First-principles data

SCAN run on tetragonal Mg5PdIn2 (space group I4/mmm), ε_biax = +1% in the (001) plane finished: calculated bandgap energy = 0.00 eV
r2SCAN meta-GGA run on trigonal SrCaNI (space group P-3m1), P3m1-type order, 50% pairs of dissimilar atoms finished: cell volume per atom = 24.9 A^3/atom